Simulation summary

According to DFT (PBEsol), the (010) surface of platinum boride (Pt2B) in Pnnm (13.9 Å thick) has a surface energy of 2.26 J/m².
At the DFT (PBEsol) level, the (11-20) surface of Hf2CSe in R3m (6.8 Å film) shows a surface energy of 2.33 J/m².
According to hybrid DFT (HSE06), the (100) surface of cadmium zinc telluride (Cd2ZnTe3) in C2 (13.5 Å thick) has a surface energy of 0.24 J/m².
At the revTPSS level, the (001) surface of rock salt SrPo (10.1 Å thick) (remark: doubtful: it includes the strain energy of another functional's geometry) shows a surface energy of 0.29 J/m².
According to hybrid DFT (HSE06), the (001) surface of Ag-In-Sn compound AgInSn3 in C2/m (11.6 Å thick) (remark: doubtful: it includes the strain energy of another functional's geometry) has a surface energy of 0.44 J/m².
According to CHGNet 0.3.0 (machine-learned potential), the (11-20) surface of cobalt rhodium fluoride (CoRhF6) in R-3 (9.9 Å thick) has a surface energy of 0.51 J/m².
At the DFT (r2SCAN) level, the (100) surface of RuNiSi in Pnma (8.2 Å film) shows a surface energy of 2.67 J/m².
According to DFT (r2SCAN), the (010) surface of niobium platinum silicide (NbPtSi) in Pnma (9.5 Å thick) has a surface energy of 2.44 J/m².
According to DFT-LDA, the (001) surface of Hf4NO in P21/c (14.0 Å film) (remark: doubtful: it includes the strain energy of another functional's geometry) has a surface energy of 3.07 J/m².
According to HISS+SOC, the (10-10) surface of yttrium platinum aluminum germanide (Y3PtAl3Ge2) in P-62m (6.0 Å thick) (remark: doubtful: it includes the strain energy of another functional's geometry) has a surface energy of 1.21 J/m².
According to DFT (PBEsol), the (110) surface of Au5Zn2 in C2/c (9.1 Å film) has a surface energy of 1.06 J/m².
According to DFT (PBEsol), the (110) surface of Pd-Au-In compound Pd8AuIn2 in C2/m (7.7 Å thick) has a surface energy of 1.73 J/m².
At the DFT (PBEsol) level, the (010) surface of potassium calcium tin sulfide (K2CaSn2S4) in C2/m (6.0 Å thick) shows a surface energy of 0.40 J/m².
According to DFT (PBEsol), the (10-11) surface of Nb7Mn6 in R-3m (4.2 Å film) has a surface energy of 3.03 J/m².
According to r²SCAN+D3(BJ)-ATM, the (10-10) surface of scandium titanium boride (Sc2TiB6) in P6/mmm (9.3 Å thick) has a surface energy of 3.32 J/m².
At the WC level, the (11-20) surface of Y-Sc-Pd-Ga compound YScPd2Ga2 in P-3m1 (8.8 Å thick) (remark: doubtful: it includes the strain energy of another functional's geometry) shows a surface energy of 1.69 J/m².
At the DFT (PBEsol) level, the (10-10) surface of YSc3Ni4 in R-3m (3.8 Å film) shows a surface energy of 1.52 J/m².
At the DFT (PBEsol) level, the (100) surface of RbICl in P-1 (9.1 Å film) shows a surface energy of 0.16 J/m².
According to PET-MAD-S 1.6 (machine-learned potential), the (010) surface of In3Al2N3P2 in Cm (7.2 Å film) has a surface energy of 0.88 J/m².
At the DFT (r2SCAN) level, the (10-10) surface of Ba-Pd-In compound BaPdIn in P-62m (6.7 Å thick) shows a surface energy of 0.61 J/m².
At the DFT (PBEsol) level, the (001) surface of titanium tantalum germanide (TiTaGe) in I4/mmm (14.1 Å thick) shows a surface energy of 1.59 J/m².
According to hybrid DFT (HSE06), the (111) surface of VRu3 in Pm-3m (13.0 Å film) (remark: doubtful: it includes the strain energy of another functional's geometry) has a surface energy of 2.32 J/m².
At the r²SCAN+rVV10+SOC level, the (001) surface of Ag-Cu-In compound Ag2CuIn4 in C2/m (5.4 Å thick) (remark: doubtful: it includes the strain energy of another functional's geometry) shows a surface energy of 0.85 J/m².
At the DFT (PBEsol) level, the (001) surface of LaBiO4 in C2/c (6.2 Å film) shows a surface energy of 0.97 J/m².
At the EAM (force field) level, the (101) surface of Pt4AgCu5 in P4/mmm (10.8 Å film) shows a surface energy of 2.22 J/m².
At the DFT (PBEsol) level, the (100) surface of ordered Rb0.8K0.2F in I4/mmm (5.9 Å thick) shows a surface energy of 0.38 J/m².
According to hybrid DFT (HSE06), the (100) surface of RbCuFCl2 in I4/mcm (7.3 Å film) (remark: doubtful: it includes the strain energy of another functional's geometry) has a surface energy of 0.16 J/m².
At the PET-OMAD-S (machine-learned potential) level, the (101) surface of Zn2GeTe4 in I-42m (10.6 Å thick) shows a surface energy of 0.28 J/m².
At the WC level, the (100) surface of Rh2AsBi in P21/c (7.6 Å thick) (remark: doubtful: it includes the strain energy of another functional's geometry) shows a surface energy of 0.75 J/m².
At the HSE12s level, the (001) surface of Mg-Zr compound MgZr3 in Pmmn (11.0 Å thick) (remark: doubtful: it includes the strain energy of another functional's geometry) shows a surface energy of 1.42 J/m².
At the SG4 level, the (10-10) surface of CaAu2AgZn2 in P-3m1 (7.7 Å film) (remark: doubtful: it includes the strain energy of another functional's geometry) shows a surface energy of 1.24 J/m².
At the HISS level, the (010) surface of Ba-Pt-In compound Ba2Pt2In in C2/c (9.3 Å thick) (remark: doubtful: it includes the strain energy of another functional's geometry) shows a surface energy of 0.79 J/m².